Calculated properties

CuAl2 (I4/mcm), randomly placed In atoms on Al sites, 6.2 per 100 lattice sites, or 9% of the Al sites by LDA on PBEsol geometries → electronic density of states at the Fermi energy, N(EF) 0.33 states/(eV atom)
5L-MoSe2 in the AbA/BcB/AbA/CaC/AbA stacking configuration, sites lettered from the bottom, anions in capitals by LDA (remark: not checked against measurements) → ⟨φ⟩_2 − ⟨φ⟩_1 (layer averages of the electrostatic potential at the atoms, numbered from the lowest layer) -49.8 mV, ⟨φ⟩_3 − ⟨φ⟩_2 (layer averages of the electrostatic potential at the atoms, numbered from the lowest layer) 64.2 mV, ⟨φ⟩_4 − ⟨φ⟩_3 (layer averages of the electrostatic potential at the atoms, numbered from the lowest layer) 65.7 mV, ⟨φ⟩_5 − ⟨φ⟩_4 (layer averages of the electrostatic potential at the atoms, numbered from the lowest layer) -78.3 mV